Computed values

Tl2CdF4 (I4/mmm) by rev-vdW-DF2 => formation energy -1.97 eV per atom
Ba2ZrTiN4 (P4mm, No. 99), +2.4% equibiaxial strain in (001), other strain components zero by r²SCAN (remark: without LO-TO splitting) => highest zone-center phonon 775 cm⁻¹
Sn6SiO8 (F-43m, No. 216), P = 2.5 GPa by MACE-MPA-0 (machine-learned potential) => lowest optical phonon at the zone centre (negative if imaginary) 27.40 cm⁻¹
SrMg2PAs (I4mm) by GGA-PBEsol => bulk modulus 47 GPa
WNbCSn (P-6m2) by GGA-PBEsol => volume 15.0 Å³ per atom
ZrRuCoAl (F-43m, No. 216) by PET-OMat-S (machine-learned potential) => volume 14.7 Å³ per atom
In3GaAlN5 (Cm) by GGA-PBEsol => formation energy -0.36 eV per atom
B2ClBr5 (Pm), at 8 GPa by HSE06+D3 => theoretical band gap 4.09 eV